First-principles data

compound	space group	theory	⟨γ⟩_Wulff (MLIP-relaxed slabs, not DFT-relaxed) [J m⁻²]	Wulff area fraction of the main facet family from slabs relaxed with a machine-learning potential but not with DFT [%]	equilibrium crystal shape (ECS) flatness (slabs relaxed by ML potential, not DFT)	elongation of the Wulff construction from slabs optimized with a machine learning interatomic potential but not with DFT	Wulff particle sphericity Ψ (surface slabs relaxed by a machine-learning force field, not DFT)
ZrBi	Cmcm	a learned potential, on slabs that it relaxed and DFT didn't	1.15	26	1.196	1.06	0.93